Calculated properties

We ran r2SCAN+rVV10 on the (011) surface of Ta2VS6 in Cm and found that its specific surface energy is 0.7 J m⁻².

When the (010) facet of Cd4Te3S in Pmm2, No. 25 is calculated with r2SCAN+rVV10, the specific surface energy is 0.4 J m⁻².

When the (0001) surface of Ti2ZnN in P63/mmc is calculated with r2SCAN, the specific surface energy is 2.0 J m⁻².

When the (13-41) facet of In7Te10 in R32, No. 155 is calculated with r2SCAN+rVV10 (remark: perhaps lowered by a distortion), the specific surface energy is 0.4 J m⁻².

When the (10-12) surface of Tm3N2 in P-3m1 is calculated with r2SCAN+rVV10, the specific surface energy is 1.4 J m⁻².

When the (011) facet of Sc3Mn4Ge4 in Immm, No. 71 is calculated with r2SCAN, the specific surface energy is 1.3 J m⁻².

We ran r2SCAN+rVV10 on the (101) facet of Ruddlesden-Popper Ba3Zr2S7 in I4/mmm, No. 139 and found that its specific surface energy is 0.7 J m⁻².

We ran r2SCAN on the (100) facet of Ag16Zn8ZrSi7Se32 in I-4, No. 82 (remark: perhaps lowered by a distortion) and found that its specific surface energy is 0.8 J m⁻².